First-principles data

formula & symmetry & case & functional & remark & result \\
\hline
angelellite (Fe4O3(AsO4)2) & P-1 & at 600 K & r2SCAN+U & - & κ$_{lat}$ (a axis) 3.5 W/m·K; LTC along the b-axis 3.7 W/m·K; lattice thermal conductivity along the c axis 2.8 W/m·K \\
BaWN$_3$ & #12 & mobile electrons & r2SCAN with spin–orbit coupling & The undoped crystal's own electrons and holes change the coefficient by 10 μV/K or more up to 10¹⁸ per cm³ at 900 K, and the second set's often at heavier doping and lower temperature too. Those values hang on the gap, and on giving electrons and holes the same relaxation time. r2SCAN usually makes a gap too narrow. HSE06 gives these bands a gap of 2.02 eV & Seebeck coefficient α for a doping density of 1e+18/cm³ at 900 K -707 μV/K; Seebeck coefficient α for a doping density of 1e+19/cm³ at 900 K -578 μV/K; Seebeck coefficient α for a doping density of 1e+20/cm³ at 900 K -380 μV/K; Seebeck coefficient α for a doping density of 1e+21/cm³ at 900 K -182 μV/K \\